r2SCAN gives diffusion of H along the fcc Rh Σ5 (310)[001] symmetric tilt GB (remark: this method missed its lab check) a solute segregation energy from the preferred site in bulk rhodium (negative for binding) of -0.36 eV.